DFT results

Q: What does SevenNet-l3i5+D3(BJ) (machine-learned potential) give for BiSbTe3 (R3m)?
A: The heat of formation is -0.2 eV atom⁻¹.

Task: estimate the r2SCAN result for PtNiGeSi (P4mm) (remark: doubtful: it includes the strain energy of another functional's geometry).
Answer: heat of formation -0.3 eV atom⁻¹

Task: estimate the r2SCAN result for CuInW2O8 (C2/c).
Answer: heat of formation -2.0 eV atom⁻¹

Q: What does rev-vdW-DF2 give for Hf4S5Se3 (Cm)?
A: The heat of formation is -1.6 eV atom⁻¹.